Relaxed structures from a DFT study of a free-standing (100) film of 8 cation layers cut from tetragonal (P42/nmc) HfO2; indexed on a 3.6 × 3.6 × 5.2 Å cell, with 4 H2O taken up on each face per 37 Å² cell

They can include metastable forms, forms that only their symmetry keeps from distorting, and reference structures, such as a clean host or a free molecule. Many lattices were held, and may come from another functional. Learned potentials proposed many of the starting structures, and made any amorphous part.

A film (16 H, 16 Hf and 40 O atoms), relaxed in r2SCAN+rVV10:
72
Lattice="5.1571 0 0 0 7.1306 0 0 0 32.3" pbc="T T F"
H 4.268 6.802 6.993
O 4.846 2.186 7.181
H 4.069 2.774 7.207
H 2.277 4.067 7.201
O 4.978 6.185 7.214
H 0.48 2.741 7.318
H 1.198 6.971 7.424
H 2.058 1.196 7.522
O 2.084 0.242 7.721
O 2.273 3.3 7.784
H 4.729 5.821 8.088
H 4.406 1.573 8.756
O 3.947 1.39 9.606
O 1.05 5.394 9.62
O 3.551 5.383 9.663
Hf 2.19 3.721 9.83
O 1.358 1.829 9.945
Hf 2.26 7.103 9.936
Hf 4.813 5.357 11.262
O 3.5 3.437 11.39
Hf 5.033 1.787 11.463
O 0.868 7.031 11.538
O 3.476 0.022 11.578
O 0.885 3.698 11.55
O 1.436 1.777 13.18
O 4.114 5.235 13.217
O 4.024 1.822 13.319
Hf 2.53 3.564 13.332
Hf 2.492 0.021 13.399
O 1.583 5.359 13.498
O 1.033 3.507 15.034
Hf 5.156 5.334 15.001
O 1.026 0.047 15.117
Hf 5.112 1.78 15.052
O 3.619 3.587 15.1
O 3.615 7.084 15.071
O 4.126 1.73 16.85
O 1.554 5.291 16.83
O 1.558 1.828 16.915
Hf 2.623 3.559 16.886
O 4.127 5.385 16.865
Hf 2.591 7.128 16.946
O 1.009 7.108 18.448
Hf 0.062 1.771 18.61
O 3.717 3.526 18.611
Hf 0.076 5.327 18.558
O 3.637 0.055 18.732
O 1.142 3.565 18.769
O 1.696 1.64 20.395
O 4.269 5.288 20.401
O 1.712 5.443 20.417
O 4.24 1.892 20.525
Hf 2.694 3.545 20.454
Hf 2.921 7.108 20.687
O 1.24 3.526 21.996
Hf 0.327 5.378 22.044
Hf 0.365 1.645 22.115
O 3.798 3.823 22.323
O 1.53 7.088 22.339
O 4.191 7.093 22.273
H 3.253 3.754 23.112
H 2.82 0.605 23.769
O 0.294 2.141 24.122
H 0.354 3.825 24.242
O 0.366 4.837 24.217
O 2.85 1.061 24.632
H 4.662 1.811 24.586
H 1.95 1.44 24.716
H 4.686 5.115 24.692
H 2.327 5.184 25.084
O 3.199 5.54 25.307
H 3.071 6.511 25.267

A film (16 H, 16 Hf and 40 O atoms), relaxed in r2SCAN+rVV10:
72
Lattice="5.1571 0 0 0 7.1306 0 0 0 32.3" pbc="T T F"
O 4.53 0.193 6.978
H 4.657 1.164 7.017
H 0.245 6.968 7.201
H 0.624 3.224 7.572
H 3.04 6.899 7.593
O 4.881 2.844 7.655
H 3.07 3.595 7.702
H 2.218 5.608 8.046
O 2.204 6.62 8.069
O 2.282 3.925 8.167
H 4.91 2.388 8.517
H 4.482 5.555 9.169
O 1.043 1.738 9.948
O 3.539 1.746 10.014
O 3.944 5.63 9.963
Hf 2.249 0.031 10.244
Hf 2.207 3.424 10.173
O 1.341 5.308 10.294
Hf 4.81 1.76 11.602
O 3.494 3.681 11.758
Hf 5.041 5.329 11.83
O 0.863 0.095 11.872
O 0.88 3.422 11.892
O 3.462 7.078 11.89
O 1.431 5.344 13.521
O 4.102 1.849 13.558
Hf 2.517 3.555 13.677
O 4.017 5.316 13.671
Hf 2.5 7.104 13.732
O 1.578 1.759 13.84
Hf 5.153 1.778 15.342
O 3.607 0.033 15.424
O 3.609 3.539 15.436
O 1.019 3.608 15.375
Hf 5.105 5.338 15.398
O 1.021 7.068 15.456
O 1.538 1.815 17.175
O 4.135 1.759 17.192
Hf 2.633 3.521 17.236
O 1.593 5.278 17.247
O 4.133 5.386 17.214
Hf 2.583 0.009 17.289
O 0.989 7.122 18.79
Hf 0.023 1.762 18.947
Hf 0.122 5.299 18.901
O 3.714 3.528 18.973
O 3.61 0.106 19.072
O 1.148 3.516 19.11
O 4.278 5.315 20.709
O 1.713 5.425 20.734
O 1.722 1.622 20.781
Hf 2.703 3.531 20.825
O 4.259 1.898 20.896
Hf 2.939 7.091 21.032
O 1.206 3.504 22.366
Hf 0.32 5.348 22.359
Hf 0.409 1.588 22.464
O 4.225 7.083 22.601
O 3.75 3.957 22.654
O 1.57 7.037 22.713
H 3.281 3.777 23.497
H 2.869 6.628 24.239
O 0.246 2.054 24.496
O 0.243 5.079 24.584
H 0.187 4.121 24.767
H 1.928 2.696 24.941
H 4.526 5.496 24.891
H 0.165 1.303 25.095
H 3.482 2.572 25.108
O 2.751 3.209 25.082
O 3.14 6.268 25.107
H 2.459 5.616 25.322

A film (16 H, 16 Hf and 40 O atoms), relaxed in r2SCAN+rVV10:
72
Lattice="5.1571 0 0 0 7.1306 0 0 0 31.9" pbc="T T F"
H 4.375 0.663 7.04
H 0.404 4.066 7.011
O 5.014 1.35 7.28
O 4.953 4.777 7.26
H 2.277 6.422 7.323
H 0.722 0.896 7.388
H 2.576 2.706 7.371
H 4.079 4.346 7.402
O 2.336 0.118 7.814
O 2.48 3.553 7.821
H 0.489 5.218 8.636
H 4.343 1.699 8.759
O 1.008 5.33 9.495
O 3.822 1.764 9.608
Hf 2.353 0.014 9.859
Hf 2.365 3.555 9.855
O 3.501 5.359 9.891
O 1.287 1.792 9.962
Hf 4.88 5.347 11.355
O 3.616 0.164 11.545
Hf 5.075 1.784 11.535
O 3.615 3.396 11.525
O 1.021 6.943 11.526
O 1.02 3.748 11.557
O 1.445 1.774 13.147
O 4.097 5.337 13.239
Hf 2.54 0.004 13.368
O 4.024 1.793 13.415
Hf 2.533 3.561 13.363
O 1.585 5.353 13.567
O 1.04 0.072 15.109
Hf 5.113 1.782 15.118
O 1.04 3.493 15.092
O 3.616 3.642 15.126
Hf 0.004 5.347 15.062
O 3.62 7.057 15.119
O 1.531 5.345 16.838
O 4.111 1.778 16.886
Hf 2.593 3.577 16.931
O 4.124 5.351 16.918
Hf 2.589 7.122 16.931
O 1.554 1.788 16.961
Hf 0.056 1.786 18.648
Hf 0.033 5.351 18.642
O 3.655 0.021 18.695
O 3.66 3.539 18.691
O 1.075 3.59 18.675
O 1.07 7.112 18.66
O 1.637 1.785 20.392
O 1.657 5.357 20.44
Hf 2.703 0.011 20.546
O 4.185 1.778 20.501
Hf 2.698 3.57 20.539
O 4.192 5.34 20.477
O 1.253 0.016 22.13
Hf 0.246 1.787 22.149
O 1.249 3.559 22.121
Hf 0.254 5.354 22.138
O 3.863 3.595 22.358
O 3.868 7.122 22.359
H 3.342 3.49 23.211
H 3.35 7.016 23.217
O 0.206 1.829 24.193
O 0.254 5.389 24.183
H 1.918 2.569 24.61
H 0.291 4.543 24.646
H 1.92 6.126 24.599
H 0.246 0.985 24.657
O 2.763 3.061 24.673
O 2.772 6.61 24.67
H 3.456 2.41 24.869
H 3.451 5.953 24.889
